Within ωB97M-V/SMD//B3LYP-D4, aqueous-phase scission of the silicon–oxygen bond in Si(OH)2F-OSiH3 (a molecular model for SiO2) by the F⁻ ion (2 additional explicit water molecules, 1 M etchant, associative mechanism) (remark: this method missed its lab check) is found to have a gas-phase electronic energy term in the Gibbs free energy barrier ΔG‡ at 25 °C of 34.9 kJ mol⁻¹, an implicit-solvent correction to the activation free energy at 25 °C of 28.8 kJ mol⁻¹, a ZPE correction to the activation free energy at 25 °C of -7.1 kJ mol⁻¹, a thermal enthalpy contribution to ΔG‡ at 25 °C of 0.0 kJ mol⁻¹ and an entropic barrier −TΔS‡ at 25 °C of -1.7 kJ mol⁻¹.
*SiCH3 → *CH3 + *Si over Pt(111) was studied in rev-vdW-DF2, where its C-Si bond length in the transition state (breaking bond) equals 2.19 Å, its rigid-slab imaginary frequency at the first-order saddle point, given as a positive number equals 268 cm^-1, its net Bader charge of the adsorbate at the transition state equals 1.17 e and its ZPE(TS) − ZPE(reactant state) equals -0.05 eV.
A complex of calcium substituting for aluminum and silicon substituting for aluminum (Ca(Al)–Si(Al)) in sapphire (aluminium oxide) (charge -1, spin 1/2, about C1 symmetry, nucleus: O with 1 Si at 1.72 Å and 3 Al at 1.90 to 2.06 Å, 1.72 Å from the atom with the most spin) was studied in r2SCAN on HSE06 geometries (remark: this charge is never the stable one; in a test radical the isotropic part was over 25% off the all-electron value), where its isotropic hyperfine interaction with the oxygen-17 nucleus equals -75.5 MHz and its uniaxial hyperfine constant b of the oxygen-17 nucleus (A∥ = a + 2b) equals -6.16 MHz.
Within ωB97M-V/C-PCM//B3LYP-D4, the reaction of SiH2(CH3)2 with H2O in water to give SiH(OH)(CH3)2 and H2 (1 molar in pure water, molecules treated as undissociated, explicit solvent omitted) (remark: checked against only a few measurements) is found to have a ΔG of reaction (25 °C) of -80.2 kJ mol⁻¹.